Computed values

[DFT (r2SCAN)] Tl2RaGeTe4 [P-42_1c, no. 114]: shear modulus = 9 GPa, Young's modulus (Y) = 25 GPa
[DFT (r2SCAN)] FeAlSi [P4mm, no. 99]: shear modulus = 84 GPa, Young's modulus (Y) = 202 GPa